Al5As4Sb (R3m) / DFT-PBE / computed lowest direct bandgap: 0.919 eV
Ge2SiC (P3m1) / DFT-PBE / V/N: 16.9 Å³ per atom
ordered W0.5Mo0.5S0.5Se1.5 (Cm), +1.8% shear deformation between [010] and [100] / PBE+D3(BJ) (remark: without LO-TO splitting) / highest Γ-point phonon frequency: 398 cm⁻¹
FeZr6Te2 (P-62m), -3% isotropic strain within the (0001) plane / DFT-PBE / ε⊥ (normal to the (0001) plane): 3.204 %
CuIn4 (Ccce) / DFT (LDA) / D(E) averaged from about 0.2 eV below to about 0.2 eV above EF: 0.389 states/eV per atom
ZrSiC2 (P63mc) / DFT-r2SCAN / heat of formation: -0.14 eV per atom
WNbO5 (Amm2), +1.2% isotropic strain within the (001) plane / DFT-PBE / D(E) averaged from about 0.2 eV below to about 0.2 eV above EF: 0.475 states/eV per atom / total energy per atom referenced to zero strain: 5.724 meV per atom / mean in-plane normal stress in the tension-positive convention: 5.448 GPa
MgTl3 (P63/mmc) / DFT-PBE (remark: doubtful) / D(E) averaged from about 0.2 eV below to about 0.2 eV above EF: 0.480 states/eV per atom